First-principles data

Compound, Space group, Functional, Result
Sc2Ti2CBi2, I4/mmm, DFT (r2SCAN), Sc 3d partial density of states at the Fermi level per eV per Sc atom 0.79; Ti 3d partial density of states at the Fermi level per eV per Ti atom 0.87; C 2p partial density of states at the Fermi level per eV per C atom 0.14; Bi 6s partial density of states at the Fermi level per eV per Bi atom 0.007; Bi 6p partial density of states at the Fermi level per eV per Bi atom 0.11
La6In2Ga, P-62m, DFT (r2SCAN), C11 56.6 GPa; C12 32.8 GPa; C13 33.0 GPa; C33 56.1 GPa; C44 18.5 GPa
AlNiON, P4/nmm, DFT (r2SCAN), electron occupation of the 2p subshell per nitrogen atom 4.4; occupied N 2p band centre relative to EF -6.11 eV
SrMnP2O8, C2/m, GW (G₀W₀@r2SCAN), calculated lowest direct bandgap 3.88 eV; calculated Eg (with SOC) 3.82 eV; Z_VBM 0.73; spectral weight of the quasiparticle peak at the CBM 0.70